DFT results

With DFT-r2SCAN, we obtain for Cu3Si (I4/mmm) a plasma frequency of 7.92 eV, a rms Fermi velocity of 9.83 ×10⁵ m/s, a resistivity times mean free path of 8.21 ×10⁻¹⁶ Ω m², a lowest plasma frequency of 7.88 eV, a highest plasma frequency of 8.00 eV and a resistivity times mean free path along best axis of 8.08 ×10⁻¹⁶ Ω m².

With DFT-r2SCAN, we obtain for Ag₄Ga₃ (R3̄) a mean Bader charge (Ag) of -0.18 e and a mean Bader charge (Ga) of 0.24 e.